Simulation summary

Task: estimate the PBEsol on HSE06 geometries result for a Rh interstitial defect (Rh_i) in monoclinic HfO2 (P21/c) (charge +2, spin 1/2, about Ci symmetry, nucleus: O with 4 Hf at 2.18 to 2.28 Å, 2.61 Å from the atom with the most spin, mean of 2 alike) (remark: the sign means little, as η is near 1).
Answer: ¹⁷O NQCC -2.05 MHz